MoAl<sub>5</sub> (#15), Ag on the Al site (Ag<sub>Al</sub>) (next to 10 Al and 2 Mo), 1/30 substitution by HISS+SOC → DOS near E<sub>F</sub> (about ±0.4 eV) 0.142 states/eV per atom
Co<sub>5</sub>Ni<sub>3</sub>Si<sub>4</sub> (#6), neutral vacancy on the Si sublattice (V<sub>Si</sub>) (site 4 of 4), periodic cell with 24 atoms by HISS → DOS near E<sub>F</sub> (about ±0.4 eV) 0.179 states/eV per atom, spin polarization near the Fermi level 23.73 %, total spin moment per cell 15.91 μB, largest single-site spin moment (m<sub>max</sub>) 1.873 μB
La<sub>2</sub>YSb<sub>2</sub> (#127), Sn on the Sb site (Sn<sub>Sb</sub>), 1/16 substitution by DFT-LDA → DOS near E<sub>F</sub> (about ±0.4 eV) 0.947 states/eV per atom
Ti<sub>3</sub>RhZn<sub>2</sub> (#99), neutral vacancy on the Ti sublattice (V<sub>Ti</sub>) (next to 9 Ti and 5 Zn), periodic cell with 24 atoms by BEEF-vdW → DOS near E<sub>F</sub> (about ±0.4 eV) 0.986 states/eV per atom
Sr<sub>2</sub>MgPd<sub>4</sub>Si<sub>3</sub> (#115), Ge on the Si site (Ge<sub>Si</sub>) (4-fold site), 1/12 substitution by HSEsol → DOS near E<sub>F</sub> (about ±0.4 eV) 0.397 states/eV per atom
Bi<sub>3</sub>Se<sub>3</sub>O (#176), neutral vacancy on the Se sublattice (V<sub>Se</sub>), periodic cell with 28 atoms by r2SCAN+SOC → DOS near E<sub>F</sub> (about ±0.4 eV) 0.274 states/eV per atom
Ca<sub>2</sub>Pt<sub>4</sub>Ga<sub>3</sub>Al (#115), neutral vacancy on the Pt sublattice (V<sub>Pt</sub>) (site 3 of 3), periodic cell with 30 atoms by r2SCAN+SOC → DOS near E<sub>F</sub> (about ±0.4 eV) 0.407 states/eV per atom
HfTaFe<sub>4</sub> (#216) by r2SCAN+rVV10 → DOS near E<sub>F</sub> (about ±0.4 eV) 0.680 states/eV per atom, spin polarization near the Fermi level 0.73 %, largest single-site spin moment (m<sub>max</sub>) 2.365 μB
La<sub>3</sub>Ru<sub>2</sub>Zn<sub>9</sub> (#12), neutral O at an interstitial site (O<sub>i</sub>), periodic cell with 28 atoms by r2SCAN meta-GGA → DOS near E<sub>F</sub> (about ±0.4 eV) 0.541 states/eV per atom
Ta2Nb5 (C2/m), Ti substituting for Nb (next to 9 Nb and 5 Ta), 1 in 20 by HSE06 hybrid DFT → DOS near E<sub>F</sub> (about ±0.4 eV) 1.079 states/eV per atom
Ni7Zn (Fm-3m), neutral O interstitial, 32-atom cell by r2SCAN meta-GGA → DOS near E<sub>F</sub> (about ±0.4 eV) 0.989 states/eV per atom, spin polarization near the Fermi level -60.21 %, largest single-site spin moment (m<sub>max</sub>) 0.771 μB
D03 Mn<sub>3</sub>Si, Zn on the Mn site (Zn<sub>Mn</sub>) (next to 8 Mn), 1/24 substitution by DFT-LDA → DOS near E<sub>F</sub> (about ±0.4 eV) 1.146 states/eV per atom, spin polarization near the Fermi level 21.03 %, total spin moment per cell 19.63 μB, largest single-site spin moment (m<sub>max</sub>) 2.020 μB
Sr<sub>2</sub>Pd<sub>4</sub>Ga<sub>3</sub>Al (#115), neutral Pd-on-Ga antisite defect (Pd<sub>Ga</sub>) (4-fold site), periodic cell with 40 atoms by r2SCAN+SOC → DOS near E<sub>F</sub> (about ±0.4 eV) 0.483 states/eV per atom
TaNb2MoCo8 (Cm), neutral Co vacancy (site 3 of 4), 36-atom cell by HSE06 hybrid DFT → DOS near E<sub>F</sub> (about ±0.4 eV) 0.483 states/eV per atom, spin polarization near the Fermi level 13.18 %
Mn<sub>2</sub>Al (#139), Re on the Mn site (Re<sub>Mn</sub>), 1/18 substitution by WC → DOS near E<sub>F</sub> (about ±0.4 eV) 0.817 states/eV per atom
TaMoS<sub>4</sub> (#160) by vdW-DF-C09 → DOS near E<sub>F</sub> (about ±0.4 eV) 0.347 states/eV per atom